Simulation summary

At the r2SCAN ΔSCF on r2SCAN+rVV10 geometries level, a surface Cu atom (bonded to 9 Cu, and to Si of the adsorbate; 0.1 Å above the adsorbate-free surface's top heavy atom) beside the adsorbed product of the step SiH2* → SiH* + H* (earlier: SiH4 dissociates at its bond to H, then the fragment gives H to the face) on bare Cu(111) (coverage 1.14 per nm²) (remark: its lab check passed, but had no case like this; the product may have lower forms) shows a Cu 2p3/2 core-level binding energy (CLBE, Fermi-level reference, aligned to one measured peak) of 932.69 eV, a Cu 2p3/2 binding energy shift relative to the substrate peak of -0.11 eV, an initial-state component of the Cu 2p3/2 binding energy shift with respect to the substrate line of -0.10 eV and a screening component of the substrate-referenced copper 2p3/2 binding-energy shift of -0.01 eV.